anatase TiO₂, Nᵢ defect, growth conditions giving the lowest defect formation energy
functional: r²SCAN with HSE06 band edges
formation energy with Fermi level in mid gap: 4.05 eV

As1 Cd1 In1 S1 (R3m, rhombohedral), N(S) defect, growth conditions giving the lowest defect formation energy
functional: r²SCAN+rVV10 with HSE06 band edges
formation energy with Fermi level in mid gap: 2.26 eV